Calculated properties

a-Ga-Zn-O (cation ratio Ga:Zn = 5:1), O atom (bonded to 2 Ga and 1 Zn at 1.82 to 1.98 Å), quenched structure 7, no defects; LAK on r2SCAN geometries (remark: such values missed their lab check; a learned potential made the glass); oxygen-17 quadrupolar coupling C_Q: 5.16 MHz
amorphous In-Ga-Zn oxide (In:Ga:Zn = 2:1:2), O atom (bonded to 1 In, 1 Ga and 2 Zn at 1.87 to 2.26 Å), defect-free, quenched sample 7; r2SCAN with semicore states (remark: such values missed their lab check; a learned potential made the glass); oxygen-17 quadrupolar coupling C_Q: 1.70 MHz
a-In-Ga-O (cation ratio In:Ga = 1:2), O atom (bonded to 3 Ga at 1.89 to 1.93 Å), quenched structure 4, no defects; LAK on r2SCAN geometries (remark: such values missed their lab check; a learned potential made the glass); oxygen-17 quadrupolar coupling C_Q: 5.89 MHz
amorphous Ga-Zn oxide (Ga:Zn = 1:2), O atom (bonded to 1 Ga and 2 Zn; 2.88 Å from the defect) at interstitial H (charge -1; as a hydroxyl; nearest metals Ga at 2.4 Å, Ga at 2.6 Å, Zn at 2.6 Å, Zn at 2.8 Å and Zn at 3.0 Å); LAK on r2SCAN geometries (remark: such values missed their lab check; a learned potential made the glass; metals trap two of the electrons, and in HSE06 such forms are almost never as stable as charge +1); oxygen-17 quadrupolar coupling C_Q: 4.64 MHz
amorphous oxide with a metal composition of In:Ga:Zn = 1:1:2, O atom (bonded to 2 Ga and 1 Zn; 3.75 Å from the defect) at an O vacancy holding one H (charge +1; as H on metal; the missing O was bonded to 1 In and 2 Zn; nearest metals Zn at 1.9 Å, Zn at 1.9 Å, In at 2.8 Å, Ga at 3.2 Å and Ga at 3.4 Å); HSE06 on r2SCAN geometries (remark: such values missed their lab check; a learned potential made the glass); oxygen-17 quadrupolar coupling C_Q: 4.71 MHz
a-Ga-Zn-O (cation ratio Ga:Zn = 2:1), O atom (bonded to 3 Ga and 1 Zn at 1.88 to 2.20 Å), quenched structure 5, no defects; r2SCAN with semicore states (remark: such values missed their lab check; a learned potential made the glass); oxygen-17 quadrupolar coupling C_Q: 3.47 MHz
amorphous oxide with a metal composition of In:Ga:Zn = 1:1:4, O atom (bonded to 1 Ga and 3 Zn; 3.60 Å from the defect) at interstitial H (charge +1; as a hydroxyl; nearest metals Zn at 2.4 Å, Ga at 2.4 Å, Zn at 2.6 Å, In at 2.7 Å and Ga at 3.3 Å); LAK on r2SCAN geometries (remark: such values missed their lab check; a learned potential made the glass; includes a lasting rearrangement of the glass; the sign means little, as η is near 1); oxygen-17 quadrupolar coupling C_Q: 3.26 MHz
amorphous oxide with a metal composition of In:Ga:Zn = 5:1:6, O atom (bonded to 2 In and 2 Zn; 3.91 Å from the defect) at interstitial H (charge -1; as H on metal; nearest metals Zn at 1.6 Å, In at 2.0 Å, In at 3.3 Å, In at 3.3 Å and Zn at 3.4 Å); LAK on r2SCAN geometries (remark: such values missed their lab check; a learned potential made the glass; usually not the lowest form at this charge); oxygen-17 quadrupolar coupling C_Q: 4.58 MHz
amorphous In-Ga-Zn oxide (In:Ga:Zn = 2:1:1), O atom (bonded to 3 In; to 4 In without the defect; 1.91 Å from the defect) at interstitial H (charge -1; as a hydroxyl; nearest metals In at 2.4 Å, Ga at 2.5 Å, In at 2.8 Å, In at 2.8 Å and In at 3.2 Å); HSE06 on r2SCAN geometries (remark: such values missed their lab check; a learned potential made the glass; it may ionize in a larger cell; metals trap two of the electrons, and in HSE06 such forms are almost never as stable as charge +1; includes a lasting rearrangement of the glass); oxygen-17 quadrupolar coupling C_Q: 2.25 MHz
amorphous In-Ga-Zn oxide (In:Ga:Zn = 1:4:1), O atom (bonded to 2 Ga and 1 Zn; 3.15 Å from the defect) at an O vacancy with one H 2.5 Å away (charge +1; as H on metal; the missing O was bonded to 3 Ga; the metals nearest to the vacant site are Ga at 1.8 Å, Ga at 2.2 Å, Ga at 2.3 Å, Zn at 2.8 Å and Ga at 3.1 Å); r²SCAN (remark: such values missed their lab check; a learned potential made the glass); oxygen-17 quadrupolar coupling C_Q: 5.10 MHz; quadrupolar asymmetry: 0.78
a-In-Zn-O (cation ratio In:Zn = 1:3), O atom (bonded to 3 In and 1 Zn; 3.72 Å from the defect) at an O vacancy (charge 0; the missing O was bonded to 1 In and 3 Zn; nearest metals In at 1.7 Å, Zn at 1.8 Å, Zn at 2.1 Å, Zn at 2.5 Å and In at 3.3 Å); r²SCAN (remark: such values missed their lab check; a learned potential made the glass; it may ionize in a larger cell); oxygen-17 quadrupolar coupling C_Q: -2.34 MHz; quadrupolar asymmetry: 0.74
a-In-Zn-O (cation ratio In:Zn = 1:2), O atom (bonded to 2 In and 1 Zn; 2.97 Å from the defect) at an O vacancy (charge +2; the missing O was bonded to 1 In and 3 Zn; nearest metals Zn at 2.5 Å, In at 2.8 Å, Zn at 2.9 Å, Zn at 3.0 Å and Zn at 3.1 Å); r²SCAN (remark: such values missed their lab check; a learned potential made the glass); oxygen-17 quadrupolar coupling C_Q: 3.84 MHz; quadrupolar asymmetry: 0.59
a-Ga-Zn-O (cation ratio Ga:Zn = 1:1), O atom (bonded to 2 Ga and 1 Zn; to 2 Ga and 2 Zn without the defect; 3.47 Å from the defect) at interstitial H (charge +1; as a hydroxyl; nearest metals Ga at 2.4 Å, Zn at 2.6 Å, Zn at 2.9 Å, Ga at 3.2 Å and Zn at 3.2 Å); LAK on r2SCAN geometries (remark: such values missed their lab check; a learned potential made the glass; includes a lasting rearrangement of the glass); oxygen-17 quadrupolar coupling C_Q: 4.40 MHz
a-In-Ga-O (cation ratio In:Ga = 1:5), O atom (bonded to 3 Ga; 1.62 Å from the defect) at an O vacancy holding two H (charge +2; as one H on metal and a hydroxyl; the missing O was bonded to 1 In and 2 Ga; nearest metals Ga at 1.8 Å, Ga at 1.9 Å, In at 2.5 Å, Ga at 3.2 Å and Ga at 3.6 Å); HSE06 on r2SCAN geometries (remark: such values missed their lab check; a learned potential made the glass); oxygen-17 quadrupolar coupling C_Q: 2.73 MHz
amorphous In-Ga oxide (In:Ga = 1:1), O atom (bonded to 3 In and 1 Ga; 3.10 Å from the defect) at an O vacancy with one H 3.0 Å away (charge +1; as H on metal; the missing O was bonded to 2 In and 2 Ga; the metals nearest to the vacant site are In at 2.2 Å, Ga at 2.4 Å, Ga at 2.4 Å, In at 2.8 Å and Ga at 3.4 Å); LAK on r2SCAN geometries (remark: such values missed their lab check; a learned potential made the glass); oxygen-17 quadrupolar coupling C_Q: -2.72 MHz
a-Ga-Zn-O (cation ratio Ga:Zn = 1:5), O atom (bonded to 1 Ga and 2 Zn; 2.61 Å from the defect) at an O vacancy holding one H (charge -1; as H on metal; the missing O was bonded to 1 Ga and 3 Zn; nearest metals Ga at 1.7 Å, Zn at 1.8 Å, Zn at 2.3 Å, Zn at 2.6 Å and Zn at 3.1 Å); HSE06 on r2SCAN geometries (remark: such values missed their lab check; a learned potential made the glass; it may ionize in a larger cell; metals trap two of the electrons, and in HSE06 such forms are almost never as stable as charge +1; the sign means little, as η is near 1); oxygen-17 quadrupolar coupling C_Q: 4.77 MHz
amorphous In-Ga-Zn oxide (In:Ga:Zn = 2:3:1), O atom (bonded to 2 Ga and 1 Zn; 3.03 Å from the defect) at interstitial H (charge +1; as a hydroxyl; nearest metals Ga at 2.3 Å, Ga at 2.5 Å, Ga at 2.5 Å, Ga at 2.9 Å and Zn at 3.0 Å); HSE06 on r2SCAN geometries (remark: such values missed their lab check; a learned potential made the glass; includes a lasting rearrangement of the glass); oxygen-17 quadrupolar coupling C_Q: 5.20 MHz
amorphous oxide with a metal composition of In:Ga:Zn = 10:1:1, O atom (bonded to 4 In; 3.06 Å from the defect) at an O vacancy (charge 0; the missing O was bonded to 3 In and 1 Ga; nearest metals Ga at 1.7 Å, In at 1.9 Å, In at 2.4 Å, In at 2.9 Å and In at 3.5 Å); r²SCAN (remark: such values missed their lab check; a learned potential made the glass); oxygen-17 quadrupolar coupling C_Q: 2.01 MHz; quadrupolar asymmetry: 0.14
a-In-Zn-O (cation ratio In:Zn = 2:1), O atom (bonded to 2 In and 1 Zn; 3.74 Å from the defect) at an O vacancy (charge +2; the missing O was bonded to 1 In and 3 Zn; nearest metals Zn at 1.8 Å, Zn at 2.0 Å, In at 2.7 Å, Zn at 2.7 Å and In at 3.3 Å); HSE06 on r2SCAN geometries (remark: such values missed their lab check; a learned potential made the glass; the sign means little, as η is near 1); oxygen-17 quadrupolar coupling C_Q: -4.87 MHz
amorphous oxide with a metal composition of In:Ga:Zn = 3:2:1, O atom (bonded to 4 In at 2.13 to 2.32 Å), quenched structure 8, no defects; r2SCAN with semicore states (remark: such values missed their lab check; a learned potential made the glass); oxygen-17 quadrupolar coupling C_Q: 2.52 MHz
amorphous In2O3, O atom (bonded to 4 In; 2.69 Å from the defect) at an O vacancy holding one H (charge +1; as H on metal; the missing O was bonded to 4 In; nearest metals In at 2.1 Å, In at 2.1 Å, In at 2.4 Å, In at 2.5 Å and In at 3.5 Å); r²SCAN (remark: such values missed their lab check; a learned potential made the glass); oxygen-17 quadrupolar coupling C_Q: -1.79 MHz; quadrupolar asymmetry: 0.72
amorphous oxide with a metal composition of In:Ga:Zn = 3:1:1, O atom (bonded to 2 In, 1 Ga and 1 Zn; 3.74 Å from the defect) at interstitial H (charge -1; as H on metal; nearest metals Zn at 1.7 Å, In at 1.8 Å, Zn at 2.8 Å, Ga at 3.1 Å and In at 3.2 Å); r²SCAN (remark: such values missed their lab check; a learned potential made the glass; usually not the lowest form at this charge); oxygen-17 quadrupolar coupling C_Q: 4.21 MHz; quadrupolar asymmetry: 0.53
amorphous InGaZnO4 of low density (4.75 g/cm³), O atom (bonded to 2 In and 1 Ga; 3.24 Å from the defect) at an O vacancy (charge 0; the missing O was bonded to 2 In and 1 Ga; nearest metals Ga at 1.4 Å, In at 2.0 Å, In at 2.0 Å, Ga at 3.1 Å and Zn at 3.1 Å); r²SCAN (remark: such values missed their lab check; a learned potential made the glass); oxygen-17 quadrupolar coupling C_Q: 5.22 MHz; quadrupolar asymmetry: 0.39
amorphous In-Ga-Zn oxide (In:Ga:Zn = 2:1:3), O atom (bonded to 1 Ga and 2 Zn; 1.83 Å from the defect) at interstitial H (charge +1; as a hydroxyl; nearest metals Zn at 2.3 Å, Zn at 2.5 Å, Zn at 2.5 Å, Zn at 2.6 Å and Ga at 2.8 Å); LAK on r2SCAN geometries (remark: such values missed their lab check; a learned potential made the glass); oxygen-17 quadrupolar coupling C_Q: 4.43 MHz